optB88-vdW//rev-vdW-DF2 gives adsorbed SiBrCH3 splitting into adsorbed CH3 and SiBr on the C54-TiSi2(131) slab (Si/Ti-terminated, axes a < b < c) (remark: the same calculation in rev-vdW-DF2 missed its lab check; the saddle has no imaginary mode on a rigid slab; the barrier may be too low, as DFT didn't follow the whole path) an activation barrier from the adsorbed reactant of 1.28 eV.